Q: What does HSE give for Au2BrCl in Cmm2?
A: The calculated least direct gap is 2.80 eV.

Q: What does HSE give for cuprite Cu2O?
A: The calculated least direct gap is 2.03 eV.
Experiment gives Cu2O (Pn-3m) a band gap of 2.17 eV.